Calculated properties

9R-zinc monosulfide, (112̄0) slab, t_film = 7.7 Å; RPBE+U; E_vac − E_CBM: 3.3 eV; vs measured: ZnS (phase not stated): electron affinity = 3.82 eV (300 K)
KNi₂Se₂ (I4/mmm), (100) slab, t_film = 5.8 Å; DFT (PBEsol); mean nearest-neighbour distance: 2.473 Å; slab thickness d between the centres of the outermost atoms: 4.366 Å; shortest nearest-neighbor distance: 2.215 Å